Computed values

The reaction O-H* + Ru(EtCp)(dmpd) → O-Ru(EtCp)* + Hdmpd (Ru(EtCp)(dmpd) = (2,4-dimethylpentadienyl)(ethylcyclopentadienyl)ruthenium) at a full inhibitor layer of bis(dimethylamino)dimethylsilane (bound by SiMe2(NMe2)2 + H* → SiC4H12N* + C2H7N; 0.7 per nm²) on methylated amorphous SiO2 with 2.8 × 10¹⁴ Si-CH3/cm² and 1.4 × 10¹⁴ OH/cm² (SiOCH model) (1.45 nm² cell) was studied in HSE06-D3(BJ)//r2SCAN+rVV10 (remark: not checked against measurements; one patch of a glass that a learned potential made; the slab may have a lower form), where its energy change of reaction from isolated reactants to adsorbed products equals 0.30 eV and its overall reaction energy, separated reactants to separated products equals 1.79 eV.
Within CCSD(T)//ωB97X-D3(BJ), the electron-induced loss of a singly charged fluorine cation from gas-phase OsOF leaving neutral OsO and 2 free electrons (remark: not checked against measurements; some of this molecule's thresholds have a large triples correction; a ground state's spin is unsure; lacks the spin-orbit correction) is found to have a 0 K thermochemical limit for the reaction of 22.88 eV.
Within PBEsol (partly with r2SCAN force constants) + T-matrix and Boltzmann transport, Ca on Ga's site in ZnInGaO4 in R3m (ordered model, charge -1, no free-carrier scattering, 1e20 defects/cm³) (remark: the same calculation in r2SCAN missed its lab check on dopants that give free carriers; the real, disordered material conducts heat much less well) is found to have an average defect scattering rate of 0.5 THz phonons from mass contrast alone of 0.0011 ns⁻¹, an average defect scattering rate of 1 THz phonons from mass contrast alone of 0.017 ns⁻¹, an average defect scattering rate of 1.5 THz phonons from mass contrast alone of 0.087 ns⁻¹, an average defect scattering rate of 2 THz phonons from mass contrast alone of 0.25 ns⁻¹, an average defect scattering rate of 3 THz phonons from mass contrast alone of 0.57 ns⁻¹ and an average defect scattering rate of 4 THz phonons from mass contrast alone of 2.7 ns⁻¹.
polar orthorhombic (Pca21) Hf0.5Zr0.5O2 with Ti on 6.25% of the cation sites ((111) film at -2% biaxial strain, one quasi-random Hf15Zr15Ti2O64 cell, uniform polarization reversal with the polar and spacer layers swapping roles) was studied in r²SCAN (remark: not checked against measurements), where its polarization switching barrier equals 41.7 meV per formula unit, its end-point energy difference of the switching path (final minus initial) at fixed dopant arrangement equals -0.2 meV per formula unit and its ferroelectric polarization Ps along c, half of the total reversal 2P_s equals 56.4 μC/cm2.
Within PBEsol on r2SCAN geometries, vacancy-mediated migration of copper in pentatitanium trisilicide (Ti5Si3) in P63/mcm, no. 193 (on Ti's site, paired with a vacancy of Ti) (remark: the same calculation in r2SCAN missed its lab check) is found to have an Ea for diffusion at constant cv of 2.32 eV.
the aqueous cleavage of the Si-O bond of Si(CH3)3-OSiH3 (a cluster model of a low-k organosilicate) by acetic acid (3 further explicit waters, etchant at 1 mol/L, an alternative to the lowest path found, direct path with no adduct) was studied in r2SCAN-D4/SMD//B3LYP-D4 (remark: this method missed its lab check), where its Gibbs free energy barrier at 25 °C (largest rise from the reactants or any preceding minimum) equals 113.9 kJ mol⁻¹.
the reactant complex of the gas-phase ligand exchange Si(CH3)3(N(CH3)2) + AlCl3 → SiCl(CH3)2(N(CH3)2) + Al(CH3)Cl2 (singlet) was studied in ωB97M-V//ωB97X-D3(BJ) (remark: not checked against measurements), where its enthalpy at 298 K with respect to the infinitely separated reactants equals -171.8 kJ mol⁻¹.
an adlayer of OH on Si-terminated IrSi(011) (axes b < a < c) (1.57 nm² cell) was studied in optB88-vdW//rev-vdW-DF2 (remark: not checked against measurements), where its average formation energy per adsorbate at a coverage of 0.6 nm⁻², relative to gas-phase H2O and H2 equals -1.29 eV, its average formation energy per adsorbate at a coverage of 2.5 nm⁻², relative to gas-phase H2O and H2 equals -1.34 eV, its average formation energy per adsorbate at a coverage of 5.1 nm⁻², relative to gas-phase H2O and H2 equals -1.37 eV and its average formation energy per adsorbate at a coverage of 5.7 nm⁻², relative to gas-phase H2O and H2 equals -1.24 eV.